{"formula": "aqueous conversion of [Cr(C4H3O6)(H2O)3] (octahedral, quartet, ligand bound by 1 alcohol O and 2 carboxyl O, protonated at alcohol O) to [Cr(C4H4O6)(OH)(H2O)3] (octahedral, quartet, ligand bound by 1 alcohol O and 1 carboxyl O, protonated at alcohol O and carboxyl O)", "case": "balanced by liquid water; ligand, in any protonation state: L-tartrate", "xc": "ωB97M-V/SMD//B3LYP-D4 with no outer waters", "remark": "not checked against measurements", "standard Gibbs energy change at 25 °C [kJ mol⁻¹]": 36.9}
{"formula": "hydrogenated amorphous carbon (a-C:H) with 36% H (modelled as C96H54)", "case": "reaction C=C + HBr → C(Br)-CH of one molecule with one C=C bond, at one 1.35 Å bond picked for a low transition state, with the attacked C bonded to 1 H and 2 C, and the double bond's other C to 1 H and 2 C at angles of 118° and 125° to the bond", "xc": "PBE0-D3(BJ) on r2SCAN+rVV10 geometries", "remark": "the glass is a bond-switching model; the highest of 2 saddles", "computed zone-center band gap of the transition-state supercell [eV]": 1.99}
{"formula": "a-InZnO (In:Zn = 5:1)", "case": "O atom (bonded to 4 In at 2.11 to 2.31 Å), defect-free, melt-quenched sample 5", "xc": "LAK on r2SCAN geometries", "remark": "such values missed their lab check; a learned potential made the glass", "C_Q(¹⁷O) [MHz]": 2.44}
{"formula": "copper", "sg": "Fm-3m", "case": "Ni randomly substituted for Cu, defect-to-lattice-site ratio 5.8:100", "xc": "DFT (PBEsol)", "N(EF) [states/(eV atom)]": 0.32}
{"formula": "gallium(III) nitride", "case": "Beᵢ–B_Ga pair, charge +2, Cs symmetry, local vibrational mode: the 9th highest of 13, in a phonon gap", "xc": "r2SCAN meta-GGA", "fraction of the mode's kinetic energy on one N atom 1.64 Å from the defect Be atom": 0.29, "mode kinetic energy fraction on the defect Be": 0.16, "fraction of the mode's kinetic energy on one N atom 1.55 Å from the defect B atom": 0.13, "fraction of the mode's kinetic energy on one N atom 1.56 Å from the defect B atom": 0.12, "fraction of the mode's kinetic energy on a Ga atom 2.29 Å from the defect's Be atom": 0.06, "fraction of the mode's kinetic energy on one N atom 1.46 Å from the defect B atom": 0.04}
{"formula": "CHC(O)CC(O)O* dissociation to CHC(O)CCO* + O* at the (100) surface of iridium", "xc": "RPBE//rev-vdW-DF2", "activation energy from the adsorbed reactant [eV]": 0.60}
{"formula": "SiHCl3 adsorbed on Ni/Si-terminated NiSi(111) precovered with 7.8 Ni per nm²", "case": "1.16 nm² cell", "xc": "rev-vdW-DF2", "remark": "this method missed its lab check on clean surfaces; an adsorbed state may be short-lived; it may split as it lands", "adsorbate binding energy (negative = attractive) [eV]": -1.60}
{"formula": "a-InGaO (In:Ga = 1:5)", "case": "Ga atom (bonded to 4 O; 3.86 Å from the defect) at an O vacancy holding one H (charge +1; as H on metal; the missing O was bonded to 3 Ga; nearest metals Ga at 1.5 Å, Ga at 1.9 Å, Ga at 3.4 Å, Ga at 3.6 Å and Ga at 3.6 Å)", "xc": "r2SCAN meta-GGA", "remark": "not checked against measurements; a learned potential made the glass; includes a lasting rearrangement of the glass; without the cell's charged background, about 0.2 eV higher per unit of positive charge; with the core hole its sign may differ", "initial-state Ga 1s core-level shift (CLS) from the mean Ga binding energy in the defect-free film [eV]": 0.54, "initial-state ΔBE(Ga 1s) vs. the same atom without the defect [eV]": 0.45}